DFT results

Task: estimate the r2SCAN result for V2Hf2O7 in C2/m.
Answer: largest local spin magnetic moment μ_spin 1.876 μB

Task: estimate the HSE06 result for Ca2Ru2N3 in C2/m.
Answer: density of electronic states g(E) within roughly 0.2 eV on either side of the Fermi level 0.369 states/eV per atom

Task: estimate the EAM (force field) result for TiCu3 in Pm-3m (remark: without LO-TO splitting).
Answer: highest optical phonon frequency at Γ 294 cm⁻¹

Task: estimate the MACE-MPA-0 (machine-learned potential) result for Pd5Si2 in C2/c.
Answer: mean atomic volume 15 A^3/atom